Computed values

In the lab, HgS (P3221) shows a band gap of 2.0 eV (hexagonal, 300 K). With DD-RSH-CAM with spin-orbit coupling, we obtain for cinnabar (HgS) a theoretical band gap of 2.4 eV.
With r²SCAN, we obtain for the (310) surface of LiY2Si2 [P4/mbm] a surface energy γ of 1.2 J m⁻².
Calculations on the hydrogen interstitial in LaMg11Zn [C2/m, No. 12] with r²SCAN yield a H binding energy (one added atom) of 0.17 eV, a ΔV_rel(H_i) of 1.6 Å³ and a change in total magnetization of the cell upon insertion of one H atom of 0.00 μ_B.
Calculations on the (001) surface plane of La5RuTe4 [I4/m, No. 87] with r2SCAN+rVV10 yield a workfunction of 3.2 eV.
With r2SCAN+U, we obtain for Zr7VMo8O32 [C2, No. 5] a modulus of rigidity of 110 GPa and an E-modulus of 282 GPa.
Calculations on Ti3Ge [P42/n, No. 86] with r²SCAN yield an elongation of the equilibrium morphology of 1.05, a flatness of the Wulff polyhedron of 1, a largest {hkl} Wulff area fraction of 33 %, a weighted surface energy of the Wulff shape of 1.883 J m⁻², a formation energy E_f of 5 nm NPs of -0.248 eV/atom and an ECS sphericity of 0.96.
With r2SCAN+U, we obtain for In2V2O7 [C2/m, No. 12] a modulus of rigidity of 47 GPa and an E-modulus of 126 GPa.
With r²SCAN, we obtain for ZrPd2Si2 [I4/mmm, No. 139] a magnetic moment per atom of 0.0 μB per atom.
Calculations on the (013) surface of GdAl4 [Imma] with r²SCAN yield a workfunction of 4.0 eV.
With the study of a defect (r2SCAN, against HSE06's band edges), we obtain for P on S's site in AgHg2BS4 [Pmn21] a defect formation energy at mid-gap under the most favorable growth conditions of 1.18 eV and a formation energy of the defect on its preferred site (Fermi level at midgap, most favourable chemical potentials) of 1.18 eV.
With HSE, we obtain for GdThTe6 [Amm2, No. 38] a theoretical band gap of 0.0 eV.
With band alignment in G0W0 (on r2SCAN's bands), we obtain for the (100) surface plane of Sc4C3 [I-43d, No. 220] an IP (G0W0) of 3.39 eV and a G0W0 electron affinity of the most stable surface of 2.40 eV.
Calculations on Bi7OsSb24S48 [P1] with r2SCAN+rVV10 yield a mean atomic volume of 25 Å³ per atom.
Calculations on Bi24ZrSb7S48 [P1, No. 1] with r2SCAN+rVV10 yield a mean atomic volume of 26 Å³ per atom.
With r²SCAN, we obtain for ThHf5N6 [C2/m, No. 12] a ΔE_f of -1.8 eV/atom.
Calculations on CaZn2Te3 [Cc] with r2SCAN+rVV10, harmonic yield a lowest zone-centre optical mode frequency calculated with r2SCAN (negative if imaginary) of 31 1/cm, a highest zone-centre mode frequency from r²SCAN, neglecting LO–TO splitting of 213 1/cm, a lowest r2SCAN phonon frequency at zone-boundary points q = G/2 (negative if imaginary) of 11 1/cm, a frequency of the most unstable phonon mode from r2SCAN (negative, or 0 if all modes are stable) of 0 1/cm, a phonon cutoff frequency from r2SCAN of 232 1/cm and a ⟨ω_ph⟩ (r2SCAN) of 121 1/cm.